{"compound": "hafnium platinum sulfide (HfPtS₄)", "space_group": "P2/m, #10", "system": "biaxial ε_∥ = +0.75%, (100) plane", "method": "LDA", "energy relative to the unstrained cell [meV/atom]": 0.948, "mean in-plane stress, positive in tension [GPa]": 1.134}
{"compound": "PbSi₃C₂Ge₂", "space_group": "Cmm2, #35", "system": "ε_[001] = -1%, uniaxial", "method": "SevenNet-l3i5 (machine-learned potential)", "remark": "doubtful: it relaxed to a cell whose proportions differ from the given one's by over 8%", "volume [Å³ per atom]": 17.6}
{"compound": "indium aluminum arsenide (In₂AlAs₃)", "space_group": "C222₁, #20", "method": "PBEsol", "density [g/cm³]": 5.089, "mean distance to the nearest neighbour [Å]": 2.520, "lattice constant a [Å]": 5.943, "lattice constant b [Å]": 17.80, "lattice constant c [Å]": 5.940}
{"compound": "ordered InSe₀.₇₅S₀.₂₅", "space_group": "P3m1, #156", "method": "PBE+D3(BJ)", "hole mass (harmonic mean over directions) [m_e]": 0.159, "shear modulus (Hill average) [GPa]": 15.11, "Young's modulus (Hill average) [GPa]": 38.57, "elastic constant C11 [GPa]": 66.39, "elastic constant C12 [GPa]": 22.20}